## Bi3SbTe6, free-standing 2D crystal, -1.5% biaxial strain in its plane
PBE+D3(BJ) results
electron band mass: 0.10 m_e

## rhombohedral TiSiC2 [R3m, No. 160]
DFT (PBE) results
remark: doubtful
electron band mass: 0.77 m_e

## rhombohedral ordered Ga0.5Al0.5P [R3m, No. 160], +3.6% shear strain between [0001] and [1-100]
DFT (PBEsol) results
electron band mass: 0.27 m_e

## monoclinic ordered Rb2Zn0.5Hg0.5Cl4 [Pm, No. 6]
r2SCAN meta-GGA results
electron band mass: 0.90 m_e

## AlNbO4 [P21/c], at 9 GPa
r2SCAN meta-GGA results
electron band mass: 1.09 m_e

## monoclinic PbCd5S2Se4 [Cm, No. 8]
r2SCAN meta-GGA results
electron band mass: 0.22 m_e

## rhombohedral CdSnO3 [R32, No. 155]
PBE+D3(BJ) results
remark: doubtful: the gap is so narrow that the bands may be inverted
electron band mass: 0.12 m_e

## monoclinic HfSSe [C2/m, No. 12]
LDA (VWN) results
remark: doubtful: the gap is so narrow that the bands may be inverted
electron band mass: 0.40 m_e

## Cd2SO4 [P2/c]
DFT (PBE) results
electron band mass: 0.37 m_e

## YSc2In3N6 [C2]
DFT-LDA results
electron band mass: 0.20 m_e

## alpha-Sb2O3, -0.5% biaxial strain in the (001) plane
r²SCAN+D3(BJ) results
electron band mass: 0.56 m_e

## PbSrHf2O6 [P4/mmm], on the lattice of BaSrHf2O6
DFT (PBEsol) results
remark: doubtful
electron band mass: 0.46 m_e

## hexagonal ordered Mo0.5W0.5Te2 [P-6m2, No. 187]
LDA (VWN) results
electron band mass: 0.46 m_e

## rutile TiO2, +2.4% biaxial strain in the (110) plane, other dimensions held
GFN1-xTB (tight binding) results
electron band mass: 1.28 m_e
expt.: unstrained TiO2 (anatase, I41/amd): electron mass = 1 m_e (smallest effective mass, slightly oxygen-deficient)

## BaAl2B2O7 [R32], -1.5% biaxial strain in the (0001) plane
DFT (PBEsol) results
electron band mass: 0.54 m_e

## Ti3SiO8 [C2/m], -0.8% biaxial strain in the (001) plane
DFT (PBE) results
electron band mass: 0.94 m_e

## tetragonal KNbO3, -2.25% uniaxial strain along [110]
r2SCAN meta-GGA results
remark: doubtful
electron band mass: 0.44 m_e

## tetragonal ordered Hf0.25Zr0.5Ti0.25O2 [I-42m, No. 121], +1.5% uniaxial strain along [110]
rev-vdW-DF2 results
remark: doubtful
electron band mass: 2.87 m_e

## Ge2ZrHfO6 [Pmm2]
DFT (PBEsol) results
electron band mass: 0.56 m_e

## orthorhombic ordered In0.2Ga0.4Al0.4P [Imm2, No. 44], -3.6% biaxial strain in the (010) plane, other dimensions held
revTPSS results
electron band mass: 0.35 m_e

## tetragonal Cu2HgHfS4 [I-42m, No. 121]
DFT-LDA results
electron band mass: 0.49 m_e

## tetragonal InGa2Sb3 [I-4m2, No. 119]
r2SCAN meta-GGA results
remark: doubtful: the gap is so narrow that the bands may be inverted
electron band mass: 0.02 m_e

## trigonal CdZn5S3Se3 [P3m1, No. 156], +2.25% shear strain between [1-100] and [11-20]
DFT (PBE) results
electron band mass: 0.12 m_e

## cubic CsPbBr3 [Pm-3m, No. 221], at 1.5 GPa
DFT-LDA results
electron band mass: 0.18 m_e

## MgZn4S5 [R3m]
PBE+D3 results
electron band mass: 0.19 m_e

## rhombohedral PbSiP2 [R3m, No. 160]
GLLB-SC results
electron band mass: 0.36 m_e

## ordered W0.5Mo0.5O3, free-standing 2D crystal, +1.5% uniaxial strain along a shortest lattice vector, other dimensions held
revTPSS results
electron band mass: 0.53 m_e

## cubic CsPbCl3
DFT (PBE) results
electron band mass: 0.28 m_e

## HfZrSn2Se8 [C2], -1% biaxial strain in the (010) plane
DFT (PBE) results
electron band mass: 0.62 m_e

## Li3Ag2F5 [Immm]
r2SCAN meta-GGA results
electron band mass: 0.95 m_e

## monoclinic ordered Al0.5In0.5GaO3 [Cm, No. 8]
DFT (PBE) results
electron band mass: 0.24 m_e

## orthorhombic Ta2O5 [Pmmn, No. 59], +3% biaxial strain in the (100) plane
DFT (PBEsol) results
remark: doubtful
electron band mass: 0.67 m_e